B3LYP-D4/C-PCM with no outer waters run on [HfF6]2- in aqueous media, oct., spin mult. 1 finished: zero-point energy correction = 25.3 kJ/mol, harmonic frequency of the symmetric hafnium–ligand stretching mode = 547 1/cm, CN(Hf) = 6
RPBE run on S at the coherent interface of Ir(111) with Ru(0001), one solute atom per 0.77 nm², matched at 1:1 surface cells, rotated by 0°, Ru strained by 0.5% and 0.5% (remark: not checked against measurements; an idealized interface, with no sites tried inside the Ru) finished: minimum segregation energy over all sites, relative to a substitutional site in bulk Ir (negative if bound) = -0.24 eV
ωB97M-V/C-PCM//B3LYP-D4 run on HF-mediated Si–N bond breaking with H3O⁺ participation in the Si(NHSiH3)(OH)2-NHSiH3 cluster model of SiN_x in aqueous media, associative reaction path, 1 M etchant as a preformed complex, 3 added explicit waters (remark: this method missed its lab check; the change with temperature is unreliable; rough, as its top isn't a saddle; ωB97M-V's Si-N barriers are far below those from measured etch rates) finished: log10(k_Eyring/s⁻¹) per bond at 80 °C with 1 mol/L pre-associated etchant = 7.2
r2SCAN run on fluorine-on-oxygen substitutional defect in amorphous indium-gallium-zinc oxide (In:Ga:Zn molar ratio of 4:2:3), O site, original bond lengths 1.94 Å (Zn) and 2.12, 2.24, 2.28 Å (In) (remark: a learned potential made the glass; not checked against measurements; one site in one model; in a larger cell the conduction band may take its electrons) finished: (−/+) level's depth below the conduction band minimum = -0.65 eV
harmonic transition-state theory on RPBE//rev-vdW-DF2 run on adsorbed MoCl5 + adsorbed Si → adsorbed MoCl4 + adsorbed SiCl on Si-terminated Mo5Si3(110) (remark: further bonds break past the saddle) finished: log10 of the forward rate constant in site⁻¹ s⁻¹ at 200 °C and unit coverages = 1.9, log10 of the forward rate constant in site⁻¹ s⁻¹ at 300 °C and unit coverages = 3.9, log10 of the forward rate constant in site⁻¹ s⁻¹ at 400 °C and unit coverages = 5.2
r2SCAN on r2SCAN+rVV10 geometries run on (-111)-oriented monoclinic HfO2 after surface hydroxylation (2.3 × 10¹⁴ terminal and 2.3 × 10¹⁴ bridging OH groups/cm²), surface O atom (bonded to 2 H and Hf; donating an H bond to O; 0.1 Å above the adsorbate-free surface's top heavy atom) beside reacted HCl (split into Cl (on Hf) and H (on O)), θ = 0.76 nm⁻² (remark: other products may be lower) finished: Bader charge on O in the ground state = -1.33 e, O Bader charge (core-hole state, incl. hole charge) = -0.86 e
transition-state theory on optB88-vdW//r2SCAN+rVV10 run on amorphous SiO2 surface with an OH density of 4.1 nm⁻², NH3 adsorbed on a full inhibitor layer of acetic acid (bound by AcOH + OH* → C2H3O2* + H2O; 3.4 per nm²), 1.45 nm² surface unit cell (remark: r2SCAN+rVV10 missed its lab check on layers' densities and losses; one patch of a glass that a learned potential made; the slab has a lower form) finished: Arrhenius desorption activation energy of the intact molecule at 250 °C = 0.50 eV, log10(k_des/s⁻¹) for molecular desorption at 150 °C = 9.7, log10(k_des/s⁻¹) for molecular desorption at 250 °C = 10.8, log10(k_des/s⁻¹) for molecular desorption at 350 °C = 11.6, log10(k_des/s⁻¹) for molecular desorption at 450 °C = 12.1
CCSD(T)//ωB97X-D3(BJ) run on the gas-phase dissociation Mo(CO)2 → Mo(CO) + CO (remark: not checked against measurements; a ground state's spin is unsure) finished: dissociation energy at 0 K = 1.74 eV
r2SCAN+rVV10 run on (2×1)-reconstructed Si(100) surface with each dimer atom capped by one Cl, O atom (bonded to Ru, and to Si of the surface; one of 2 alike) of intact adsorbed RuO4, θ = 0.85 nm⁻² (remark: at best metastable, as a reacted form is lower; a bond of the surface opens) finished: interatomic distance between bonded O and Ru atoms = 1.91 angstrom, O–Si bond length to the surface = 1.70 angstrom, perpendicular height above the outermost heavy atom of the adsorbate-free substrate = -0.2 angstrom
r2SCAN + Boltzmann transport with a constant relaxation time run on cubic Laves phase YPt2, after r2SCAN structural relaxation (remark: this method missed its lab check on Hall coefficients for a constant mean free path) finished: ordinary Hall coefficient R0 in the weak-field limit at 295 K (negative for electron-like carriers) = 7.96 ×10⁻¹⁰ m³/C
B2GP-PLYP-D3(BJ)//ωB97X-D3(BJ) run on gas-phase dissociative electron attachment e⁻ + GeMe3(SiH3) → GeMe2(SiH3)⁻ + CH3 (remark: not checked against measurements) finished: 0 K thermochemical threshold energy = 1.69 eV
PBEsol on r2SCAN+rVV10 geometries run on TiO2 with a rutile-type crystal structure, (001) film biaxially strained by -1%, space group P42/mnm, indexed on the ideal rutile cell with a ≤ b (remark: not checked against measurements) finished: mean Born dynamical charge of titanium in the a direction = 6.40 e, mean Born effective charge Z*bb of Ti = 6.40 e, mean Z*cc(Ti) = 7.59 e, mean Born dynamical charge of oxygen in the a direction = -3.20 e, mean Born effective charge Z*bb of O = -3.20 e, mean Z*cc(O) = -3.79 e
r2SCAN ΔSCF run on amorphous oxide with a metal composition of In:Ga:Zn = 3:1:2, Ga atom (neighbours O at 1.84, 1.85 and 1.89 Å; H at 1.55 Å; nearest metal Ga at 3.00 Å; 1.55 Å from the defect) at an O vacancy holding one H (charge -1; as H on metal; the missing O was bonded to 2 In and 1 Ga; nearest metals Ga at 1.8 Å, In at 2.2 Å, In at 2.4 Å, Ga at 3.4 Å and Zn at 3.5 Å) (remark: not checked against measurements; a learned potential made the glass; it may ionize in a larger cell; metals trap two of the electrons, and in HSE06 such forms are almost never as stable as charge +1; without the cell's charged background, about 0.2 eV higher per unit of positive charge) finished: gallium 2p core-level binding energy minus its mean value in the film without defects = -0.06 eV
RPBE//rev-vdW-DF2 run on HBr(ads) → Br(ads) + H(ads) on γ-TiAl(110) (Al-terminated) finished: transition-state energy relative to the adsorbed reactant = 0.06 eV, apparent activation energy relative to the gas-phase reactant = 0.04 eV
rev-vdW-DF2//r2SCAN+rVV10 run on copper (110) surface, bare before adsorption, with 8.4 × 10¹⁴ N atoms/cm² adsorbed, reaction 1/2 N2(g) → N(surface), surface unit cell of 0.72 nm² (remark: r2SCAN+rVV10 missed its lab check; a rebuilt layer, which a real surface needn't reach) finished: mean differential reaction energy over the range from zero to this coverage = 0.59 eV, mean ΔE_rxn from 5.6 nm⁻² up to this coverage = 0.61 eV
r2SCAN+rVV10 on rescaled rev-vdW-DF2 geometries run on substitutional Cu at the Ni site 1.7 Å below the Ni/Si-terminated NiSi(111) surface, c > a > b cell setting (remark: the same calculation in rev-vdW-DF2 missed its lab check on pure metals) finished: substitution energy of Cu for Ni relative to solid Cu and ferromagnetic bulk Ni = 1.14 eV, energy of segregation from the corresponding site 4.0 Å deep to this site (negative if favorable) = -0.15 eV
ωB97M-V//ωB97X-D3(BJ) run on Cl⁻ production by DEA to gas-phase WFCl2 with WFCl as the neutral fragment (remark: not checked against measurements; includes a large, rough spin-orbit shift; a ground state's spin is unsure) finished: 0 K thermochemical threshold energy = 0.48 eV
r2SCAN run on amorphous oxide with a metal composition of In:Ga:Zn = 1:1:2, 12 non-hydroxyl O atoms (those within 4 Å of the defect) at interstitial H (charge +1; as a hydroxyl; nearest metals Ga at 2.5 Å, Zn at 2.6 Å, Zn at 2.6 Å, Ga at 2.7 Å and In at 2.7 Å) (remark: not checked against measurements; a learned potential made the glass; without the cell's charged background, about 0.2 eV higher per unit of positive charge) finished: average initial-state O 1s core-level binding energy shift relative to the same atoms in the defect-free structure = 0.11 eV
scalar-relativistic r2SCAN run on an isolated pair of neutral O and Xe atoms, lowest electronic state found finished: energy of the next electron configuration found above the lowest at 2.6 Å separation = 0.68 eV, energy of the next electron configuration found above the lowest at 2.8 Å separation = 0.40 eV
a collision-limit estimate on PBE0-D3(BJ) run on gas-phase reaction BH2(OtBu) → BH2 + OtBu (remark: not checked against measurements) finished: log10 of an upper bound on the high-pressure rate constant in s⁻¹ at 200 °C = -43.9, log10 of an upper bound on the high-pressure rate constant in s⁻¹ at 300 °C = -32.9, log10 of an upper bound on the high-pressure rate constant in s⁻¹ at 400 °C = -25.2
rev-vdW-DF2 run on BHN(C(CH3)(NCH3))(CH3) adsorbed on Ir(111) (remark: some starts fell apart, so it may be short-lived) finished: maximum N-C bond length within the adsorbate = 1.52 angstrom, C-C bond length of the adsorbed species = 1.52 angstrom
r2SCAN+rVV10 run on one Cd atom on a free-standing octahedral (1T) PtSe2 monolayer missing one Se atom from its upper face, at the saddle point for penetration through the sheet finished: z coordinate relative to the sheet's mid-plane = -0.59 angstrom, net atomic charge of Cd from Bader analysis = 0.74 e, Hirshfeld-partitioned spin magnetization on Cd = 0.00 μB, total spin moment M_tot = 0 μB, nearest-neighbor Cd–Se distance = 2.57 angstrom, nearest-neighbor Cd–Pt distance = 2.59 angstrom
optB88-vdW//rev-vdW-DF2 run on the reaction CH3F* → CH3* + F* on Si-terminated C54-TiSi2(111) (remark: the same calculation in rev-vdW-DF2 missed its lab check) finished: transition-state energy relative to the adsorbed reactant = 0.83 eV, apparent activation energy relative to the gas-phase reactant = 0.60 eV
r2SCAN+rVV10//rev-vdW-DF2 run on CH3C(CH2)CH3 adsorbed on Mo(110) (remark: the same calculation in rev-vdW-DF2 missed its lab check) finished: binding energy to the surface (negative if bound) = -1.81 eV, formation energy relative to CH4(g) and H2(g) = 1.89 eV
r2SCAN run on amorphous oxide with a metal composition of In:Ga:Zn = 2:1:2, In atom (bonded to 6 O; 3.02 Å from the defect) at interstitial H (charge -1; as a hydroxyl; nearest metals Ga at 2.4 Å, Zn at 2.4 Å, Zn at 2.6 Å, Zn at 2.7 Å and Zn at 2.9 Å) (remark: not checked against measurements; a learned potential made the glass; metals trap two of the electrons, and in HSE06 such forms are almost never as stable as charge +1; includes a lasting rearrangement of the glass; without the cell's charged background, about 0.2 eV higher per unit of positive charge; with the core hole its sign may differ) finished: initial-state contribution to the In 1s binding energy shift from the average over In atoms in the defect-free film = 0.17 eV, initial-state chemical shift of the In 1s XPS binding energy from the same atom's defect-free value = 0.23 eV
PBEsol on r2SCAN geometries run on pristine Ru(0001), one impact of a neutral 25 eV Cl atom, incident perpendicular to a 0 K slab, targeted 0.1 Å from the uppermost Ru atom, undeflected path passing 0.10 Å from a top Ru atom and 1.48 Å from one 2.0 Å below the top, at the instant of peak force on the projectile (remark: not checked against measurements; one trajectory, not a mean) finished: potential energy U, with U = 0 for the slab at rest and the projectile infinitely far away = 17.69 eV
ωB97M-V without VV10//ωB97X-D3(BJ) run on gaseous Rh(Me-amd)(cod), name: (1,5-cyclooctadiene)(N,N'-dimethylacetamidinato)rhodium (remark: not checked against measurements) finished: static electronic polarizability (αxx + αyy + αzz)/3 = 28.0 Å³
ωB97M-V/C-PCM//B3LYP-D4 run on conversion of HF and Si(OH)2(CH2Cl)(OSiH3) to SiH3(OH) and SiF(OH)2(CH2Cl) in an aqueous medium, purely implicit solvation in pure water, undissociated molecules at 1 M (remark: checked against only a few measurements) finished: Gibbs free energy of reaction at 25 °C = -24.3 kJ/mol
rev-vdW-DF2//r2SCAN+rVV10 run on pristine W(110), reaction C2H3O2* + NH3 → AcOH + NH2* at a full inhibitor layer of acetic acid (bound by AcOH → C2H3O2* + ½ H2; 7.4 per nm²), 1.48 nm² surface unit cell (remark: r2SCAN+rVV10 missed its lab check on layers' densities and losses) finished: activation barrier relative to the adsorbed state = 1.66 eV, ΔETS (vs. separated reactants) = 1.50 eV, reaction energy from the separated reactants to the adsorbed products = 1.20 eV, reaction energy from the separated reactants to the separated products = 1.71 eV, energy of the separated products relative to the separated reactants, with surface annealing = 0.95 eV, gaseous product desorption energy = 0.51 eV
HSE06 ΔSCF on r2SCAN+rVV10 geometries run on hydroxyl-terminated MgO(111) with 13.1 bridging OH groups per square nanometer, Si atom (in C3H9Si; bonded to 3 C, and to O of the surface) of the adsorbed product of the step O-H* + SiMe3(NMe2) → O-SiMe3* + HNMe2, θ = 1.09 nm⁻² (remark: not checked against measurements; the product may have lower forms) finished: Si 2p3/2 core-level shift (CLS) referenced to Si with one N and 3 C neighbors in the free SiMe3(NMe2) molecule = -1.69 eV
ωB97X-D3(BJ) run on gaseous IrOCl2, name: dichlorooxoiridium finished: harmonic wavenumber of normal mode 1 of 6 in order of increasing frequency = 111 1/cm, harmonic wavenumber of normal mode 2 of 6 in order of increasing frequency = 139 1/cm, harmonic wavenumber of normal mode 3 of 6 in order of increasing frequency = 202 1/cm, harmonic wavenumber of normal mode 4 of 6 in order of increasing frequency = 421 1/cm, harmonic wavenumber of normal mode 5 of 6 in order of increasing frequency = 438 1/cm, harmonic wavenumber of normal mode 6 of 6 in order of increasing frequency = 1083 1/cm
PBEsol ΔSCF on r2SCAN+rVV10 geometries run on bare RuAl (110) substrate, C atom (bonded to 3 H and N; one of 6 alike) of intact adsorbed ZrCp(NMe2)3, θ = 1.00 nm⁻² (remark: its lab check passed, but had no case like this) finished: C 1s binding energy (referenced to the Fermi level, calibrated to one measured line) = 285.45 eV